DFT results

* B₃CuS₃Se (C2/m): r2SCAN meta-GGA formation enthalpy -0.35 eV atom⁻¹
* ScAsS3 (R-3): vdW-DF-cx formation enthalpy -1.00 eV atom⁻¹
* Al₄Ge₃Ru₈Si₆ (C2/c): r2SCAN meta-GGA calculated bandgap 0.68 eV
* AuBa₂P (Fm3̄m): r2SCANh net magnetization 0.00 μ_B/atom
* GaO (Aea2), (111) surface: r2SCAN meta-GGA (remark: may be polar) E_surf 1.31 J/m^2
* Pt3AlO6 (P21/m), elements: metals: r2SCAN meta-GGA minimum site-exchange energy of two unlike atoms 0.02 eV
* NbO₄Sc (I4̄m2), wavelength: 193: HSE06 with independent particles, at long wavelengths independent-particle refractive index n(λ → ∞) from the HSE06 band structure 2.04, Δn(ω→0) (IPA on HSE06 bands) 0.004
* In₂O₄W (P3̄m1): HSE06 hybrid DFT atomic volume 20.4 Å3/atom
* Au₂BeSe₄Si (I4̄): TASK calculated difference between the minimum direct gap and the fundamental gap with the TASK functional 0.00 eV
* AlInMgS₄ (I4̄): r2SCAN+rVV10 bulk modulus B0 40 GPa
* AgP₂Se₆V (P1): HSE06 hybrid DFT calculated bandgap 1.53 eV
* O₄Sn₃ (P4₂/mbc), temperature: 900, bands: hse06, carriers: holes, doping: 19: phonons at Γ and the response to a field (r2SCAN) relative permittivity εr (static, AMSET input) 13.1, effective polar-mode energy Epo 52 meV
* H₅Na₃Pd (P4/mbm): r2SCAN+rVV10 calculated bandgap 2.73 eV
* perovskite CaFeO₃ (Pnma): r2SCAN+U ρ_calc 4.46 g/cc, energy relative to competing phases -18 meV per atom, electronic DOS g(EF) 0.12 per eV per atom
* Ir₄Sb₉Sn₃Y (P1): r2SCAN meta-GGA ρ_calc 9.33 g/cc, energy relative to competing phases 54 meV per atom, energy of cohesion 4.28 eV atom⁻¹
* Ba2PbBiO6 (R-3): r2SCAN+rVV10 variation of reflectance R with polarisation at 555 nm 0 points